formula, system, theory, remark, result
"Si(100)-(2×1), with one H on each dimer atom", "reaction H2 → H* + H* (opening one of the surface's Si-Si bonds), 1.18 nm² cell", r2SCAN+rVV10, this method missed its lab check on barriers, activation energy E_a referenced to the adsorbed state 2.54 eV; E_TS − E(separated reactants) 2.50 eV
"model SiOCH: methylated a-SiO2, 2.8 Si-CH3 nm⁻², 1.4 OH nm⁻²", "reaction O-H* + RuCpEt(CO)2 → O-Ru(C5H5)(CO)2* + C2H6 (RuCpEt(CO)2 = dicarbonyl(cyclopentadienyl)(ethyl)ruthenium), 1.45 nm² cell", optB88-vdW//r2SCAN+rVV10, r2SCAN+rVV10 missed its lab check on barriers; a lower path may exist; one patch of a glass that a learned potential made; the slab may have a lower form, activation energy E_a referenced to the adsorbed state 1.56 eV; E_TS − E(separated reactants) 0.57 eV
"Si0.5Ge0.5(100)-(2×1), with one Cl on each dimer atom", "etch step Cl2(g) → Cl (held as an anion, near the surface but with no covalent bond to it) + Cl (on the site's own Ge and its neighbour Si), with the surface's Ge-Si (the named bond) parted (the first reaction of Cl2 near the Ge-Si dimer bond of (*Si)2(*SiCl)GeCl), at a site where one Si atom starts bonded to Cl at 2.04, Ge at 2.38, Ge at 2.39, Ge at 2.46 Å, 1.22 nm² cell", rev-vdW-DF2//r2SCAN+rVV10, r2SCAN+rVV10 missed its lab check on barriers; another bond may react more easily; one random arrangement of the alloy, "activation energy E_a, referenced to the adsorbed state 0.45 eV; transition-state energy vs. reactants at infinite separation 0.26 eV; reverse activation energy 0.51 eV; overall energy barrier (largest energy rise from any state to any later state) 0.45 eV"